Computed values

Sb on Si's site with added H near the interface of nitrided SiO2 on the polar faces of 4H-SiC, 3.1 Å deep on the 4H-SiC side of interface 1, nitrided SiO2/Si-face 4H-SiC(0001) / hybrid DFT (HSE06) (remark: one site in one model; its depth differs with its charge) / spin-only total magnetic moment of the supercell, charge state +1: 1 Bohr magnetons / largest Hirshfeld-projected spin on any one atom, an C atom, charge state +1: 0.61 Bohr magnetons
pristine β-Si3N4(0001), Si atom (in SiH2; bonded to 2 H, and to N and Si of the surface) of reacted Si2H6 (split into SiH2 (on N and Si), H (on Si) and SiH3 (on N and Si)), areal coverage of 0.67 per square nanometer / r2SCAN on r2SCAN+rVV10 geometries (remark: the surface is metastable, as it has a lower form; other products may be lower) / net Bader charge of the silicon atom in the ground state: 2.21 e / net Bader charge of the core-ionized silicon atom, core-hole charge included: 1.22 e / extra electrons in the adsorbate's Bader volumes with the core hole relative to the ground state (overestimate of charge transfer): 1.17
2H-AlN, N_i–Si_Al complex, charge +1, spin 1/2, about Cs symmetry, nucleus: Al with 5 N at 1.90 to 2.17 Å, 2.17 Å from the atom with the most spin / DD-PBE0 on HSE06 geometries (remark: the isotropic part lacks core polarization) / ²⁷Al Fermi contact coupling A_iso: -6.28 MHz / ²⁷Al anisotropic hyperfine constant b (A∥ = a + 2b): 0.51 MHz
Co_6/IrO2(110) (clean surface), most stable 3D or vertical isomer / r2SCAN+rVV10 (remark: may include a change of the surface itself; the thin slab distorts) / shortest Co-Co internuclear distance in the cluster: 2.21 angstrom / d_min to surface O: 1.89 angstrom / Σq_Bader over the cluster atoms: 3.04 e / total Hirshfeld spin moment of the cluster: 13.2 Bohr magnetons / adhesion energy from a single-point free-cluster reference at the supported geometry (positive if bound): 14.71 eV
amorphous phase of In-Ga-Zn-O with 1:1:4 cation stoichiometry, Zn atom (bonded to 4 O; 3.47 Å from the defect) at an O vacancy holding one H (charge +1; as H on metal; the missing O was bonded to 2 Ga and 2 Zn; nearest metals Ga at 1.8 Å, Ga at 1.9 Å, Zn at 2.5 Å, Zn at 2.7 Å and Zn at 3.3 Å) / LAK on r2SCAN geometries (remark: such values missed their lab check; a learned potential made the glass; includes a lasting rearrangement of the glass) / nuclear quadrupole coupling constant C_Q of ⁶⁷Zn: -6.9 MHz
zinc-blende CdTe (space group F-43m), Ru on Cd's site, net spin 1 μB at charge +1 and 2 μB at charge 0, in a metastable form at charge 0 / r2SCAN + one-dimensional multiphonon theory with HSE06 coupling (remark: the carrier changes its orbital on the way; from an extrapolated curve; such values missed their lab check badly, and real capture can be far faster) / direct multiphonon hole capture cross-section at 300 K, charge state 0: 5.9e-16 cm²
low-cristobalite SiO2(101) (single-silanol coverage: 4.9 nm⁻²), band of the Si-O stretch of O bonded to Hf and Si (mixed with the Hf-O stretch of O bonded to Hf and Si; one mode per cell) at the reacting site after the step O-HfCl3* + H2 → O-HfHCl2* + HCl (earlier: HfCl4 binds at O-H and loses Cl as HCl), in-plane cell area of 1.6 nm² / DFT-PBEsol (remark: such values missed their lab check in r2SCAN+rVV10; the product may have lower forms) / harmonic frequency: 1002 cm^-1
Co (space group P63/mmc), step along [0001] on the (10-10) surface, unreconstructed, terrace ending in a close pair of planes, one layer high, from the vicinal (4-1-30) surface with terraces 8.6 Å wide, second lowest-energy edge termination in PBEsol, whose least coordinated atom is Co with 5 neighbours, mean over the Co atoms with 8 neighbours within 2.92 Å / DFT-PBEsol / outward displacement from the bulk position normal to the vicinal surface: -0.10 angstrom / average bond length change relative to bulk: -1.4 % / centre of gravity of the occupied d states referenced to the Fermi energy: -2.08 eV / atomic moment μat: 1.78 Bohr magnetons